Task: estimate the rev-vdW-DF2 result for O diffusion along the coincidence interface of Ir(111) with two sheets of graphene (matched at 13:16 surface cells, rotated by 13.9°, graphene strained by -0.5% and -0.5%) (remark: the same calculation in r2SCAN missed its lab check; an idealized interface).
Answer: segregation energy referenced to the solute's lowest-energy site in bulk Ir (negative values favor segregation) -3.57 eV